{"formula": "Al3Nb4", "sg": "P6/mmm, No. 191", "xc": "HSEsol", "theoretical electronic band gap [eV]": 0.0}
{"formula": "HgO", "sg": "P63mc", "case": "on the lattice of CdO", "xc": "r²SCAN", "theoretical electronic band gap [eV]": 0.0, "experiment": "unstrained HgO (Pnma): band gap = 2.19 eV (photoconductivity)"}